{"compound": "orthorhombic La2NiZn", "space_group": "Amm2", "system": "external pressure of 1.5 GPa", "method": "r²SCAN", "DOS near E_F (about ±0.2 eV) [states/eV per atom]": 0.900, "mean Fermi speed [10⁵ m/s]": 2.530}
{"compound": "SrMg6Y", "space_group": "P4/mmm", "system": "on the lattice of CaMg6Y", "method": "r²SCAN", "DOS near E_F (about ±0.2 eV) [states/eV per atom]": 0.731}
{"compound": "RhSn2", "space_group": "I4/mcm", "system": "-1% biaxial strain in the (001) plane", "method": "WC", "DOS near E_F (about ±0.2 eV) [states/eV per atom]": 0.411}
{"compound": "Nb3Cu", "space_group": "Pm-3n", "method": "WC", "DOS near E_F (about ±0.2 eV) [states/eV per atom]": 1.404}